Computed values

α-cristobalite SiO₂ (101) with silanol number αOH = 4.9 nm⁻² (single silanols), C atom (in C9H23HfN3; bonded to 2 H, N and C; one of 2 alike) of the adsorbed product of the step O-Hf(NEtMe)3* + H → O-Hf(NEtMe)2(NMeCHMe)* + H2 (earlier: Hf(NEtMe)4 binds at O-H and loses NEtMe as HNEtMe), adsorbate coverage of 0.61 per nm²
functional: r2SCAN+rVV10
remark: the product may have lower forms
bond length C-H: 1.10 Å
bond length C-N: 1.46 Å
bond length C-C: 1.52 Å
height above the adsorbate-free surface's top heavy atom: 1.9 Å

aqueous reaction of [VO₂Cl₂]⁻ with H₂O to give [VO₂Cl₂(OH)]²⁻ and H⁺
functional: PBE0-D3(BJ)/SMD//B3LYP-D4 with 12 explicit outer waters
remark: the same calculation in ωB97M-V/SMD missed its lab check; the method's mean absolute error on like measurements is 2.2 log units
pKa at 25 °C: 6.9